Calculated properties

| Crystal | Space group | Theory | Energy of mixing from ZnGa2Se4 and ZnAl2Se4 in the Fd-3m structure [meV/atom] |
|---|---|---|---|
| GaAlZnSe4 | Imma, #74 | B3PW91 | 1.183 |